Crystal & System & Functional & Remark & Result \\
\hline
bare Cu(110) following nitrogen adsorption, 2.8 × 10¹⁴ cm⁻² N added & reaction 1/2 N2(g) → N(surface), 0.72 nm² cell & r2SCAN+rVV10 & this method missed its lab check & integral reaction energy at this coverage, averaged from zero coverage 0.60 eV; avg. reaction energy, initial coverage 1.4 nm⁻², final coverage as stated 0.44 eV \\
slab of AlN(0001) passivated with NH2 on ¾ of its uppermost Al atoms and NH3 on the remaining ¼, after one-for-one replacement of NH2 by F to a coverage of 9.0 F/nm² & reaction NH2(surface) + 1/2 F2(g) → F(surface) + 1/2 N2(g) + H2(g), 1.00 nm² cell & r2SCAN+rVV10 & not checked against measurements; the polar slab has an unscreened field & integral reaction energy at this coverage, averaged from zero coverage -3.20 eV \\
initially bare NiAl(110), after adsorbing 17.3 O per nm² & reaction O(g) → O(surface), 0.92 nm² cell & RPBE//r2SCAN+rVV10 & r2SCAN+rVV10 missed its lab check; a rebuilt layer, which a real surface needn't reach; r2SCAN+rVV10's magnetism here may be an artefact & integral reaction energy at this coverage, averaged from zero coverage -6.40 eV \\
bare Ir(111) following nitrogen adsorption, 7.9 × 10¹⁴ cm⁻² N added & reaction NH3(g) → N(surface) + 3/2 H2(g), 0.76 nm² cell & RPBE//r2SCAN+rVV10 & r2SCAN+rVV10 missed its lab check & integral reaction energy at this coverage, averaged from zero coverage 1.40 eV \\
TiN(100) + 5.6 O/nm² (adsorbed on the bare surface) & reaction O(g) → O(surface), 0.71 nm² cell & rev-vdW-DF2//r2SCAN+rVV10 & not checked against measurements; a rebuilt layer, which a real surface needn't reach & integral reaction energy at this coverage, averaged from zero coverage -6.21 eV \\
bare Mo(100) following sulfur adsorption, 2.5 × 10¹⁴ cm⁻² S added & reaction S(g) → S(surface), 0.79 nm² cell & r2SCAN+rVV10 & this method missed its lab check; r2SCAN+rVV10's magnetism here may be an artefact & integral reaction energy at this coverage, averaged from zero coverage -6.99 eV \\
bare Al(111) following iodine adsorption, 3.6 × 10¹⁴ cm⁻² I added & reaction HI(g) → I(surface) + 1/2 H2(g), 0.83 nm² cell & RPBE//r2SCAN+rVV10 & r2SCAN+rVV10 missed its lab check & integral reaction energy at this coverage, averaged from zero coverage -0.98 eV \\
hydroxylated monoclinic HfO2(001), with 7.6 bridging OH per nm², after replacing 1.9 OH per nm² by Cl & reaction OH(surface) + HCl(g) → Cl(surface) + H2O(g), 1.05 nm² cell & HSE06//r2SCAN+rVV10 & not checked against measurements & integral reaction energy at this coverage, averaged from zero coverage -0.09 eV; avg. reaction energy, initial coverage 0.9 nm⁻², final coverage as stated -0.26 eV \\